When the gas-phase reaction Ta(NH2)I4 + NH3 → Ta(NH2)2I3 + HI is calculated with ωB97X-D3(BJ), the entropy of the singlet transition state for step 1 of 2 relative to the separated reactants at 298 K and 1 bar is -154.9 J/(mol K) and the zero-point correction to the barrier measured from the separated reactants for step 1 of 2 on the singlet pathway is 6.7 kJ mol⁻¹.